Sc2ZrGa [Cmcm] was studied in r²SCAN, where its site magnetic moment (max.) equals 0.61 μ_B, its magnetization equals 0.29 T, its spin polarization ratio at the Fermi energy (absolute value) equals 13 % and its ferromagnetic stabilization energy relative to the lowest competing magnetic order equals 16.3 meV per magnetic atom. Within r²SCAN, VNiRh [Imm2] is found to have a site magnetic moment (max.) of 0.34 μ_B, a magnetization of 0.00 T, a spin polarization ratio at the Fermi energy (absolute value) of 0.00 % and a ferromagnetic stabilization energy relative to the lowest competing magnetic order of -6 meV per magnetic atom.